r2SCAN meta-GGA gives PdSn2SrZn [P4/nmm] a unscreened plasma energy of free electrons of 4.95 eV, a least unscreened plasma energy over polarisations of 3.73 eV, a lowest plasmon of 11.99 eV, a plasmonic quality −ε1/ε2 at 633 nm of 0.41, a sunlight absorbed by an opaque piece of 39 % and a daylight through a 10 nm film of 38 %. r2SCAN+rVV10 predicts that Br4CdMg [R-3m] has a mean Bader basin volume (Mg) of 6.0 Å³, a mean Bader basin volume (Cd) of 16.5 Å³ and a mean Bader basin volume (Br) of 35.8 Å³.